First-principles data

Formula & Symmetry & Case & Theory & Remark & Result \\
\hline
Sc4SiTe3 & I4/mmm & (100) surface, 14.2 Å film & DFT-r2SCAN & - & density of states within about 0.2 eV of the Fermi energy 0.574 states/eV per atom \\
orthorhombic GaAl4P2As3 & Imm2, #44 & - & DFT-PBEsol & without LO-TO splitting & top zone-centre optical mode 437 1/cm \\
monoclinic MnFeS3 & P21/m, #11 & (100) facet, 11.1 Å film & DFT-HSE06 & doubtful: it includes the strain energy of another functional's geometry & surface energy per unit area 0.32 J/m^2 \\
orthorhombic Cu2SiSe3 & Cmc21, #36 & - & DFT-PBEsol & - & reciprocal of the direction-averaged inverse hole effective mass 0.603 m₀ \\